Q: What does r2SCAN+rVV10 give for triclinic C10H10Cl6N2O2U (P-1)?
A: The chlorine 3p occupation number per atom is 5.3 and the centroid of the occupied Cl 3p PDOS (E_VBM = 0) is -1.24 eV.

Q: What does r2SCAN give for tetragonal La2Ir4ZnGe3 (P-4m2)?
A: The zinc 3d occupation number per atom is 9.9, the Zn 3d-band center vs. E_F (occupied states) is -7.44 eV, the germanium 4s occupation number per atom is 1.4, the Ge 4s-band center vs. E_F (occupied states) is -9.50 eV, the germanium 4p occupation number per atom is 2.8 and the Ge 4p-band center vs. E_F (occupied states) is -4.01 eV.

Task: estimate the r2SCAN result for triclinic Cu3Au6Ga2 (P-1).
Answer: gallium 4p occupation number per atom 2.5 and Ga 4p-band center vs. E_F (occupied states) -4.34 eV

Task: estimate the r2SCAN+U+rVV10 result for trigonal Cs3TlMn2Br8 (P-3m1).
Answer: cesium 5p occupation number per atom 6.0, centroid of the occupied Cs 5p PDOS (E_VBM = 0) -7.40 eV, thallium 6s occupation number per atom 1.9, centroid of the occupied Tl 6s PDOS (E_VBM = 0) -3.43 eV, thallium 6p occupation number per atom 0.9 and manganese 3d occupation number per atom 5.2

Task: estimate the r2SCAN result for orthorhombic Nb11W (Immm).
Answer: niobium 4d occupation number per atom 4.2, Nb 4d-band center vs. E_F (occupied states) -1.69 eV, tungsten 5d occupation number per atom 4.9 and W 5d-band center vs. E_F (occupied states) -1.92 eV

Task: estimate the r2SCAN result for orthorhombic Ti6CoNi2 (Amm2).
Answer: titanium 3d occupation number per atom 2.9, Ti 3d-band center vs. E_F (occupied states) -1.80 eV, cobalt 3d occupation number per atom 7.9, Co 3d-band center vs. E_F (occupied states) -2.26 eV, nickel 3d occupation number per atom 8.7 and Ni 3d-band center vs. E_F (occupied states) -2.88 eV

Task: estimate the r2SCAN+rVV10 result for monoclinic La6PtSe3S2 (C2/m).
Answer: lanthanum 5d occupation number per atom 2.1, La 5d-band center vs. E_F (occupied states) -3.10 eV, lanthanum 4f occupation number per atom 0.2, La 4f-band center vs. E_F (occupied states) -2.69 eV, platinum 5d occupation number per atom 8.8 and Pt 5d-band center vs. E_F (occupied states) -3.72 eV

Q: What does r2SCAN give for tetragonal Ca5AgAu4 (P4/mmm)?
A: The silver 4d occupation number per atom is 9.9, the Ag 4d-band center vs. E_F (occupied states) is -5.06 eV, the gold 5d occupation number per atom is 9.9 and the Au 5d-band center vs. E_F (occupied states) is -4.74 eV.

Q: What does r2SCAN+U give for rhombohedral SrNi2TeO6 (R3)?
A: The oxygen 2p occupation number per atom is 5.1 and the centroid of the occupied O 2p PDOS (E_VBM = 0) is -2.60 eV.

Task: estimate the r2SCAN result for Lu5Pb3 (P63/mcm).
Answer: lutetium 5d occupation number per atom 2.0, Lu 5d-band center vs. E_F (occupied states) -2.05 eV, lutetium 4f occupation number per atom 14, Lu 4f-band center vs. E_F (occupied states) -5.56 eV, lead 6s occupation number per atom 1.4 and Pb 6s-band center vs. E_F (occupied states) -9.28 eV

Task: estimate the r2SCAN+rVV10 result for monoclinic La6IrTe5 (C2/m).
Answer: tellurium 5s occupation number per atom 1.6, Te 5s-band center vs. E_F (occupied states) -11.95 eV, tellurium 5p occupation number per atom 4.4 and Te 5p-band center vs. E_F (occupied states) -3.66 eV

Task: estimate the r2SCAN+rVV10 result for rhombohedral Ca2AuP (R-3m).
Answer: gold 5d occupation number per atom 9.9, centroid of the occupied Au 5d PDOS (E_VBM = 0) -3.60 eV, phosphorus 3p occupation number per atom 4.9 and centroid of the occupied P 3p PDOS (E_VBM = 0) -0.72 eV

Q: What does r2SCAN give for rhombohedral Sn3(PO4)F3 (R3)?
A: The oxygen 2p occupation number per atom is 5.0, the centroid of the occupied O 2p PDOS (E_VBM = 0) is -3.51 eV, the fluorine 2p occupation number per atom is 5.6 and the centroid of the occupied F 2p PDOS (E_VBM = 0) is -4.09 eV.

Q: What does r2SCAN give for YAgIn2 (I4/mmm)?
A: The yttrium 4d occupation number per atom is 2.3, the Y 4d-band center vs. E_F (occupied states) is -2.18 eV, the silver 4d occupation number per atom is 9.7, the Ag 4d-band center vs. E_F (occupied states) is -5.26 eV, the indium 5s occupation number per atom is 1.2 and the In 5s-band center vs. E_F (occupied states) is -5.56 eV.

Task: estimate the r2SCAN+rVV10 result for C12H12AgN3O3S (P-1).
Answer: silver 4d occupation number per atom 9.9, centroid of the occupied Ag 4d PDOS (E_VBM = 0) -1.72 eV, carbon 2p occupation number per atom 2.8, centroid of the occupied C 2p PDOS (E_VBM = 0) -5.32 eV, oxygen 2p occupation number per atom 4.5 and centroid of the occupied O 2p PDOS (E_VBM = 0) -3.28 eV

Task: estimate the r2SCAN result for tetragonal Y2Pd5Ga (I4mm).
Answer: gallium 4p occupation number per atom 2.2 and Ga 4p-band center vs. E_F (occupied states) -3.10 eV

Task: estimate the r2SCAN result for BaCaSn2 (Cmcm).
Answer: barium 5p occupation number per atom 6.0, Ba 5p-band center vs. E_F (occupied states) -14.01 eV, tin 5s occupation number per atom 1.6, Sn 5s-band center vs. E_F (occupied states) -7.17 eV, tin 5p occupation number per atom 3.6 and Sn 5p-band center vs. E_F (occupied states) -1.91 eV

Task: estimate the r2SCAN result for rhombohedral Au12Zn6Ge (R-3).
Answer: gold 5d occupation number per atom 9.8, Au 5d-band center vs. E_F (occupied states) -4.81 eV, zinc 3d occupation number per atom 10, Zn 3d-band center vs. E_F (occupied states) -7.80 eV, germanium 4s occupation number per atom 1.9 and Ge 4s-band center vs. E_F (occupied states) -7.96 eV

Q: What does r2SCAN give for monoclinic Bi6TiV2O16 (C2)?
A: The vanadium 3d occupation number per atom is 3.0, the centroid of the occupied V 3d PDOS (E_VBM = 0) is -3.46 eV, the oxygen 2p occupation number per atom is 4.9 and the centroid of the occupied O 2p PDOS (E_VBM = 0) is -2.44 eV.

Task: estimate the r2SCAN result for rhombohedral MgPd2Zn2Ga2 (R-3m).
Answer: palladium 4d occupation number per atom 9.4, Pd 4d-band center vs. E_F (occupied states) -3.85 eV, zinc 3d occupation number per atom 10, Zn 3d-band center vs. E_F (occupied states) -7.64 eV, gallium 4s occupation number per atom 1.4 and Ga 4s-band center vs. E_F (occupied states) -6.82 eV

Q: What does r2SCAN give for tetragonal BaAu2Ge (I-4m2)?
A: The germanium 4p occupation number per atom is 3.6 and the Ge 4p-band center vs. E_F (occupied states) is -2.62 eV.

Task: estimate the r2SCAN result for monoclinic zinc metavanadate (C2/c).
Answer: zinc 3d occupation number per atom 9.9, centroid of the occupied Zn 3d PDOS (E_VBM = 0) -4.13 eV, vanadium 3d occupation number per atom 2.9, centroid of the occupied V 3d PDOS (E_VBM = 0) -3.49 eV, oxygen 2p occupation number per atom 4.8 and centroid of the occupied O 2p PDOS (E_VBM = 0) -2.60 eV

Task: estimate the r2SCAN result for LaZn3In (Cmme).
Answer: lanthanum 5d occupation number per atom 2.6, La 5d-band center vs. E_F (occupied states) -1.79 eV, lanthanum 4f occupation number per atom 0.1, La 4f-band center vs. E_F (occupied states) -1.38 eV, zinc 3d occupation number per atom 10 and Zn 3d-band center vs. E_F (occupied states) -7.28 eV

Q: What does r2SCAN+rVV10 give for tetragonal C4H6AgN3 (I-42d)?
A: The hydrogen 1s occupation number per atom is 0.6 and the centroid of the occupied H 1s PDOS (E_VBM = 0) is -5.88 eV.